Simulation summary

When Ti(CH₃C(CH₂)CH₃)Br₃* on Al-terminated Al₃Ti(110) is calculated with RPBE//rev-vdW-DF2 (remark: the same calculation in rev-vdW-DF2 missed its lab check; some starts fell apart, so it may be short-lived), the E_form using solid Ti and HBr, CH₄ and H₂ gases as references is -0.29 eV. When CH2CNCH2 adsorbed on Cu(111) is calculated with r²SCAN+rVV10//rev-vdW-DF2 (remark: the same calculation in rev-vdW-DF2 missed its lab check), the formation energy referenced to gas-phase CH₄, NH₃ and H₂ is 5.10 eV. When interstitial F in amorphous In-Ga oxide (In:Ga = 3:1) (at a site where it rests at charge -1 as a fluoride ion, with F bonded to Ga at 2.02 Å, In at 2.22 Å, Ga at 2.33 Å, Fermi level at the conduction band minimum, against ½F2) is calculated with HSE06 (remark: a learned potential made the glass; not checked against measurements; one site in one model), the ΔE_f (charge -1) is -2.17 eV. When CH₂CHC(O)CCHC on Mo(110) is calculated with rev-vdW-DF2 (remark: this method missed its lab check), the formation energy referenced to gas-phase CH₄, H₂O and H₂ is 4.49 eV. We ran optB88-vdW//rev-vdW-DF2 on tmm adsorbed on Al-terminated RuAl(100) (tmm: trimethylenemethane) (remark: the same calculation in rev-vdW-DF2 missed its lab check) and found that its formation energy relative to CH₄(g) and H₂(g) is 2.43 eV. When CCCC on Ru(10-15) is calculated with optB88-vdW//rev-vdW-DF2 (remark: the same calculation in rev-vdW-DF2 missed its lab check), the formation energy relative to CH₄(g) and H₂(g) is 5.26 eV. When Al(CH3)2 adsorbed on Al-terminated θ-CuAl2(001) is calculated with r²SCAN+rVV10//rev-vdW-DF2 (remark: the same calculation in rev-vdW-DF2 missed its lab check), the formation energy w.r.t. Al(s) + CH₄(g) + H₂(g) is 0.75 eV. When SiH₃SiH₂ on Si/Ir(111) at an Si precoverage of 7.8 atoms/nm² (slab cell with a surface area of 1.03 nm²) is calculated with optB88-vdW//rev-vdW-DF2 (remark: the same calculation in rev-vdW-DF2 missed its lab check on clean surfaces), the formation energy relative to SiH₄(g) and H₂(g) is -0.87 eV. We ran HSE06 (relaxed in HSE06) on low-density amorphous InGaZnO₄ (5.24 g/cm³) containing one interstitial N₂ molecule (cavity-adjacent position occupied in the 0 charge state by molecular N₂, both N atoms uncoordinated by metal, ε_F at the CBM, chemical potential taken from N₂ gas) (remark: a learned potential made the glass; not checked against measurements; without dispersion; one site in one model) and found that its ΔE_f (charge 0) is 0.03 eV. We ran optB88-vdW//rev-vdW-DF2 on CoCp(CO) adsorbed on Co/Si-terminated CoSi2(110) (remark: the same calculation in rev-vdW-DF2 missed its lab check) and found that its E_form using solid Co and CH₄, H₂O and H₂ gases as references is 5.62 eV. When an interstitial O2 molecule in amorphous In-Ga-Zn oxide (In:Ga:Zn = 3:2:1) (at a site beside a void where it rests at charge 0 as a triplet O2 molecule, with O bonded to no metal, and O bonded to no metal, Fermi level at the conduction band minimum, against O2 gas) is calculated with HSE06 (remark: a learned potential made the glass; not checked against measurements, and a related check on crystals missed; without dispersion; one site in one model), the ΔE_f (charge 0) is 1.51 eV, the ΔE_f (charge -1) is 0.90 eV and the ΔE_f (charge -2) is 0.48 eV. We ran RPBE//rev-vdW-DF2 on CH₃NCH on the Al-terminated (110) surface of Al₃Ta (remark: the same calculation in rev-vdW-DF2 missed its lab check) and found that its formation energy referenced to gas-phase CH₄, NH₃ and H₂ is 2.82 eV. We ran optB88-vdW//rev-vdW-DF2 on SiBrI adsorbed on Sc/Si-terminated ScSi(010) (axes c < a < b) (remark: the same calculation in rev-vdW-DF2 missed its lab check; some starts fell apart, so it may be short-lived) and found that its E_form using HBr, SiH₄, HI and H₂ gases as references is -3.43 eV. When CHCHCHC(CH)CHC adsorbed on Rh(111) precovered with 4.0 CO per nm² (1.01 nm² cell) is calculated with RPBE//rev-vdW-DF2 (remark: the same calculation in rev-vdW-DF2 missed its lab check on clean surfaces), the formation energy relative to CH₄(g) and H₂(g) is 9.50 eV and the E_ads − E_ads(clean surface), positive if weaker is 0.13 eV. When CH₃CCHCCH₂* on Al/Ni-terminated NiAl(110) is calculated with r²SCAN+rVV10//rev-vdW-DF2 (remark: the same calculation in rev-vdW-DF2 missed its lab check), the formation energy relative to CH₄(g) and H₂(g) is 5.79 eV. When one added water molecule (whole or as two hydroxyls) in amorphous Ga-Zn oxide (Ga:Zn = 1:5) (at a site beside a void where it rests at charge 0 as two hydroxyls, with O bonded to Ga at 1.83 Å, Zn at 1.89 Å, and O bonded to Zn at 1.97 Å, Zn at 2.07 Å, Fermi level at the conduction band minimum, against water vapour) is calculated with HSE06 (relaxed in HSE06) (remark: a learned potential made the glass; not checked against measurements, and a related check on crystals missed; without dispersion; one site in one model; includes a lasting rearrangement of the glass), the ΔE_f (charge 0) is -0.73 eV. When O adatom on Si-terminated tetragonal WSi₂(112) is calculated with rev-vdW-DF2 (remark: this method missed its lab check; the surface itself rearranges), the formation energy relative to H₂O(g) and H₂(g) is -0.95 eV. When Pt(cyclo[CH2CH2CHCHCH2CHCHCH])(CH3)2 adsorbed on Si-terminated PtSi(011) (axes b < a < c) is calculated with r²SCAN+rVV10//rev-vdW-DF2 (remark: the same calculation in rev-vdW-DF2 missed its lab check), the formation energy w.r.t. Pt(s) + CH₄(g) + H₂(g) is 8.84 eV. When interstitial F in non-crystalline In-Zn oxide of metal ratio In:Zn = 5:1 (at a site where it rests at charge -1 as a fluoride ion, with F bonded to In at 2.29 Å, Zn at 2.30 Å, In at 2.35 Å, In at 2.65 Å, Fermi level at the conduction band minimum, against ½F2) is calculated with r2SCAN (remark: a learned potential made the glass; not checked against measurements; one site in one model), the ΔE_f (charge -1) is -3.09 eV. When Ti(N(CH3)2)2(NH2)Cp adsorbed on N/Ti-terminated TiN(100) is calculated with r²SCAN+rVV10//rev-vdW-DF2 (remark: the same calculation in rev-vdW-DF2 missed its lab check; some starts fell apart, so it may be short-lived), the E_form using solid Ti and CH₄, NH₃ and H₂ gases as references is 5.82 eV. We ran HSE06 (relaxed in HSE06) on interstitial O in non-crystalline In-Ga oxide of metal ratio In:Ga = 1:1 (at a site where it rests at charge 0 as a peroxide ion, with O bonded to In at 2.19 Å, In at 2.24 Å, Ga at 2.33 Å, and O bonded to Ga at 1.87 Å, In at 2.36 Å, Fermi level at the conduction band minimum, against ½O2) (remark: a learned potential made the glass; not checked against measurements, and a related check on crystals missed; one site in one model) and found that its ΔE_f (charge 0) is 1.18 eV, its ΔE_f (charge -1) is 0.48 eV and its ΔE_f (charge -2) is -0.48 eV. When missing O atom near the interface of amorphous HfO₂ with amorphous InGa₃Zn₂O₈ (mixed Hf/Zn coordination (2 Hf, 1 Zn), 0.9 Å inside a-HfO₂ from interface 2, E_F at the top of the a-InGa₃Zn₂O₈ valence band, μ set by molecular O₂) is calculated with r2SCAN (remark: one site in one model; not converged with the cell's size; a lower structure may be missing; not checked against measurements), the ΔE_f, charge state +2 is 0.11 eV. When Ir(CH₂CHCH₂)(CO)₂ on the Si-terminated IrSi(011) surface (axes b < a < c) is calculated with r²SCAN+rVV10//rev-vdW-DF2 (remark: the same calculation in rev-vdW-DF2 missed its lab check), the E_form using solid Ir and CH₄, H₂O and H₂ gases as references is 5.32 eV. When interstitial O near the orthorhombic HfO₂(100)/amorphous SiO₂ interface (6.2 Å into the amorphous SiO2 from interface 2, bonded to 2 Si at charge 0, bonded to 2 Si at charge -2, Fermi level at the VBM of orthorhombic HfO2, against O2 molecules) is calculated with r2SCAN (remark: one site in one model; not checked against measurements), the ΔE_f, charge state 0 is 1.80 eV.